According to PBEsol+SOC, Co4AlSi3 in Im-3m (remark: doubtful: it includes the strain energy of another functional's geometry) has a mixing enthalpy with respect to Pm-3m CoSi and Pm-3m CoAl of -41.10 meV per atom.